Simulation summary

crystal	case	functional	remark	result
the reaction SiH4* + Cl* → SiH3* + HCl* on Mo(321) precovered with 7.2 Cl per nm²	1.11 nm² cell	rev-vdW-DF2	this method missed its lab check on clean surfaces' barriers; an adsorbed state may be short-lived; it may split as it lands; the barrier may be far too high, as the path may not begin at the reactant's lowest pose; the layer rearranges into a higher form than its reference, and a lower one may exist; the path's real top is probably higher; a lower path, on which other bonds change too, may exist; only an estimate, as no saddle converged	ETS − EIS, with the reactants adsorbed separately as the initial state 3.03 eV
reaction Cu(hfac)(cod)* + H* → Cu(cod)* + Hhfac* on Al/Cu-terminated θ-CuAl2(101)	Hhfac: hexafluoroacetylacetone (enol), cod: 1,5-cyclooctadiene, hfac: hexafluoroacetylacetonate	rev-vdW-DF2	this method missed its lab check; the saddle is only one stage's, and another may be higher; a lower path, on which other bonds change too, may exist; a much lower path may exist; DFT didn't follow the whole path	ETS − EIS, with the reactants adsorbed separately as the initial state 2.34 eV
elementary step CH₃C(O)₂CHC(CH₃)O* + O* → CH₃C(O)₂CHC(CH₂)O* + OH* on Ir(100)	-	r²SCAN+rVV10//rev-vdW-DF2	the same calculation in rev-vdW-DF2 missed its lab check	ETS − EIS, with the reactants adsorbed separately as the initial state 0.98 eV
reaction H₂* + Cl* → HCl* + H* on Ni/Si-terminated NiSi(111) precovered with 6.9 Cl per nm²	1.16 nm² cell	rev-vdW-DF2	this method missed its lab check on clean surfaces' barriers; the layer rearranges into a higher form than its reference, and a lower one may exist	ETS − EIS, with the reactants adsorbed separately as the initial state 0.93 eV; reverse reaction barrier with respect to separately adsorbed products 0.38 eV
reaction Ru(cymene)(chd)* + O* → Ru(cymene)* + cyclo[CH(O)CH2CH2CHCHCH]* on Ru(10-15) precovered with 5.9 O per nm²	1.69 nm² cell, chd: 1,3-cyclohexadiene, cymene: p-cymene	optB88-vdW//rev-vdW-DF2	the same calculation in rev-vdW-DF2 missed its lab check on clean surfaces' barriers; the layer rearranges into a higher form than its reference, and a lower one may exist; an adsorbate's ring lies on the surface, and has nearly left its metal; an adsorbed state may be short-lived; it may split as it lands; the barrier may be far too high, as the path may not begin at the reactant's lowest pose; the search may have missed a lower arrangement of the layer; a lower path, on which other bonds change too, may exist; an earlier saddle may be higher	ETS − EIS, with the reactants adsorbed separately as the initial state 1.82 eV
surface reaction Me-amd(ads) + CH₃OH(ads) → HMe-amd(ads) + CH₃O(ads) on Co(0001)	HMe-amd: N,N'-dimethylacetamidine, Me-amd: N,N'-dimethylacetamidinate	optB88-vdW//rev-vdW-DF2	the same calculation in rev-vdW-DF2 missed its lab check	ETS − EIS, with the reactants adsorbed separately as the initial state 0.13 eV
elementary step Rh(CH₂CHCH₂)(CO)₂* + O* ⟶ Rh(CH₂CHCH₂)(CO)* + CO₂* on O-precovered Rh(211) at 7.5 O per nm²	1.07 nm² cell	rev-vdW-DF2	this method missed its lab check on clean surfaces' barriers; the layer rearranges into a higher form than its reference, and a lower one may exist; the barrier may be too low, as DFT didn't follow the whole path; DFT didn't follow the whole path	ETS − EIS, with the reactants adsorbed separately as the initial state 1.34 eV
reaction ZrI4* + Al* → ZrI3* + AlI* on Al-terminated D023-ZrAl3(110)	-	rev-vdW-DF2	this method missed its lab check; the saddle is only one stage's, and another may be higher; DFT didn't follow the whole path	ETS − EIS, with the reactants adsorbed separately as the initial state 0.65 eV
the reaction NH2* + O* → NH* + OH* on Al/Ru-terminated RuAl(110)	-	RPBE//rev-vdW-DF2	-	ETS − EIS, with the reactants adsorbed separately as the initial state 1.04 eV
reaction between surface-bound MoBr₂ and one hydrogen adatom that leaves MoBr and HBr adsorbed on the Si-terminated (101̄1) face of hexagonal MoSi₂	-	rev-vdW-DF2	this method missed its lab check	ETS − EIS, with the reactants adsorbed separately as the initial state 1.29 eV